DFT results

compound	symmetry	system	theory	result
Al₂Zr₃Hf₃N₂	Amm2, no. 38	Ga-on-Al substitution (site 1 of 2), with 16.7% gallium	DFT-PBE	density of states within about 0.4 eV of the Fermi energy 0.521 states/eV per atom
SnSi₅C₆	Cm, no. 8	Bi-on-Sn substitution, 1 out of 4	MACE-MPA-0 (machine-learned potential)	ΔE_sub 2.25 eV
KSbS₂(001) surface	C2/c, no. 15	11.9 Å thin film	DFT-r2SCAN	VBM depth below vacuum 4.96 eV
Al₅Zn₂	C2/m, no. 12	Ni-on-Zn substitution, 1 out of 10	DFT-PBE	density of states within about 0.4 eV of the Fermi energy 0.374 states/eV per atom